Computed values

Fe-Ir compound Fe2Ir (Cmcm, #63), (131) facet by DFT (r2SCAN) -> E_vac − E_F 4.94 eV
scandium gallium arsenide Sc2GaAs (Cmcm, #63), (010) facet by DFT (r2SCAN) -> E_vac − E_F 4.07 eV
scandium magnesium silicide Sc2MgSi2 (P4/mbm, #127), (210) facet by DFT (r2SCAN) -> E_vac − E_F 4.19 eV
(100) rock salt thorium monosulfide surface by DFT (r2SCAN) -> E_vac − E_F 2.04 eV; vs experiment: ThS (Fm-3m): work function 3.4 eV (Richardson constant 100 A/cm2K2)
(110) B2 HgMn surface by DFT (r2SCAN) -> E_vac − E_F 4.32 eV
Dy2Sc (P63/mmc), (10-10) surface by r2SCAN+rVV10 -> E_vac − E_F 3.40 eV
Fe-Co compound Fe3Co7 (C2/m, #12), (101) facet by DFT (r2SCAN) -> E_vac − E_F 4.85 eV
yttrium nickel silicide Y2Ni3Si5 (Ibam, #72), (021) facet, non-spin-polarized by DFT (r2SCAN) -> E_vac − E_F 4.23 eV
hafnium zirconium nitride HfZr4N5 (I4/m, #87), (001) facet by DFT (r2SCAN) -> E_vac − E_F 2.15 eV
lanthanum lutetium selenide La2LuSe3 (P-3m1, #164), (10-12) facet by DFT (r2SCAN) -> E_vac − E_F 2.45 eV
(211) Heusler GeMnNi2 surface by DFT (r2SCAN) -> E_vac − E_F 4.39 eV
Sc-Co-Cu compound Sc2Co3Cu (R-3m, #166), (10-17) facet by DFT (r2SCAN) -> E_vac − E_F 3.67 eV